Crystal & Space group & Functional & Remark & Result \\
\hline
monoclinic BaY2Si3O10 & P21/m, no. 11 & r²SCAN & - & second-order elastic constant C46 20.9 GPa \\
hexagonal Hf4AlGeN2 & P-6m2, no. 187 & r²SCAN & - & bare conduction-electron plasma energy E_p 4.63 eV; lowest unscreened intraband plasma energy over electric-field directions 3.16 eV; lowest volume plasmon energy E_p 15.79 eV; absorptance averaged over the solar spectrum in the opaque limit 41 %; daylight transmission at 10 nm thickness 26 %; width of the hyperbolic frequency range 0.00 eV \\
tetragonal Y4AgAl3 & P4/mmm, no. 123 & r²SCAN & metallic, and in good metals electrons carry most of the heat & bulk-to-shear modulus ratio 2.11; v_l 4.78 km s⁻¹; v_t 2.57 km s⁻¹; average elastic wave velocity v_m 2.87 km s⁻¹; T_D 298 K; minimum lattice contribution to the thermal conductivity 0.67 W/m·K \\
RhNbO4 & I41md & r²SCAN & - & first-order pressure coefficient of the electronic gap 3.5 meV/GPa; calculated band-gap deformation potential dE_g/d ln V -0.84 eV; calculated dE_g^dir/d ln V -0.74 eV; inverse volume compressibility 241 GPa \\
tetragonal TaNb2Ir & P42/mmc, no. 131 & r²SCAN & - & real part of the dielectric constant at a wavelength of 633 nm -2.0; ε″(633 nm) 38 \\
monoclinic La3Mg7Ir4 & C2/m, no. 12 & r²SCAN & - & second-order elastic constant C11 110 GPa; second-order elastic constant C12 72.6 GPa; second-order elastic constant C13 40.4 GPa; second-order elastic constant C22 119 GPa; second-order elastic constant C23 59.3 GPa; second-order elastic constant C33 116 GPa \\
NaInAl2Br8 & P-3m1 & r2SCAN+rVV10 & - & VB1–VB2 splitting 0.71 eV \\
monoclinic LaBiS3 & P21/c, no. 14 & r2SCAN+rVV10 & - & mean atoms-in-molecules (AIM) basin volume for La 21.6 Å^3; mean atoms-in-molecules (AIM) basin volume for Bi 23.4 Å^3; mean atoms-in-molecules (AIM) basin volume for S 28.3 Å^3 \\
rhombohedral Tl2CoGeO6 & R3, no. 146 & r2SCAN+U & - & nearest-neighbour Ge–O distance 1.89 Å; nearest-neighbour Co–O distance 2.07 Å; nearest-neighbour Tl–O distance 2.15 Å \\
triclinic FeP4O11 & P-1, no. 2 & r2SCAN+U & - & energy above the convex hull 0.0 meV per atom; mass density 2.90 g/cc \\
orthorhombic WPd4Au & Pmmm, no. 47 & r²SCAN & - & modulus of elasticity in shear 76.4 GPa; Young's modulus 204 GPa; ν 0.34; mass density 14.6 g/cc; inverse volume compressibility 207 GPa; universal elastic anisotropy index 0.66 \\
monoclinic La8IrCu2 & C2/m, no. 12 & r²SCAN & - & n(Cu 3d) per atom summed over filled states 9.6; Cu 3d-band center vs. E_F (occupied states) -3.17 eV \\
cubic Laves phase LaRh2 & - & r²SCAN & - & zz component of the La electric-field-gradient tensor in its principal axis system 0.00 ×10²¹ V/m²; zz component of the Rh electric-field-gradient tensor in its principal axis system -8.30 ×10²¹ V/m²; η_Q(Rh) 0.00 \\
hexagonal Y3IrAgAuIn3 & P-6, no. 174 & r²SCAN & - & zz component of the Y electric-field-gradient tensor in its principal axis system 5.40 ×10²¹ V/m²; η_Q(Y) 0.27; zz component of the Ag electric-field-gradient tensor in its principal axis system 5.53 ×10²¹ V/m²; η_Q(Ag) 0.00; zz component of the In electric-field-gradient tensor in its principal axis system -9.89 ×10²¹ V/m²; η_Q(In) 0.33 \\
orthorhombic Y4Sb3S & Cmmm, no. 65 & r2SCAN+rVV10 & - & calculated SOC-corrected band gap 0.00 eV \\
triclinic La3ZnSi & P-1, no. 2 & r²SCAN & - & spontaneous magnetization 0.069 T; P(E_F) 21 % \\
tetragonal HfZr2Si2 & P4/mbm, no. 127 & r²SCAN & - & Im ε_inter at ħω = 0.5 eV 55; Im ε_inter at ħω = 0.75 eV 40; Im ε_inter at ħω = 1 eV 24; Im ε_inter at ħω = 1.25 eV 19; Im ε_inter at ħω = 1.5 eV 19; Im ε_inter at ħω = 2 eV 19 \\
trigonal BaRhRuO6 & P312, no. 149 & r²SCAN & - & second-order elastic constant C11 204 GPa; second-order elastic constant C12 122 GPa; second-order elastic constant C13 54.7 GPa; second-order elastic constant C33 97.4 GPa; second-order elastic constant C44 32.1 GPa; second-order elastic constant C15 14.6 GPa \\
orthorhombic ZnGaON & Pca21, no. 29 & r2SCAN + spin-orbit coupling & - & spin-orbit-induced spin splitting in the valence band 1 meV; conduction-band spin splitting 0.00 meV \\
triclinic C15H19NO2 & P-1, no. 2 & r2SCAN+rVV10 & - & zz component of the N electric-field-gradient tensor in its principal axis system -7.93 ×10²¹ V/m²; η_Q(N) 0.13; N NQCC (absolute value) 3.92 MHz; highest NQR transition frequency for N 3.06 MHz \\
orthorhombic Cu3Te2S & Cmcm, no. 63 & r²SCAN & - & Im ε_inter at ħω = 0.5 eV 27; Im ε_inter at ħω = 0.75 eV 13; Im ε_inter at ħω = 1 eV 8.5; Im ε_inter at ħω = 1.25 eV 7.2; Im ε_inter at ħω = 1.5 eV 6.7; Im ε_inter at ħω = 2 eV 13 \\
triclinic C8H7N3O4 & P-1, no. 2 & r2SCAN+rVV10 & - & electron effective mass 5.70 m_e \\
tetragonal MgRhOsO6 & P42nm, no. 102 & r²SCAN & - & nearest-neighbour Os–O distance 1.89 Å; nearest-neighbour Rh–O distance 1.97 Å; nearest-neighbour Mg–O distance 2.03 Å \\
monoclinic Rb2PbThSe4 & P2/m, no. 10 & r2SCAN+rVV10 & - & n(Th 5f) per atom summed over filled states 0.6; occupied Th 5f band centre relative to the VBM -1.25 eV; n(Se 4p) per atom summed over filled states 4.8; occupied Se 4p band centre relative to the VBM -1.74 eV \\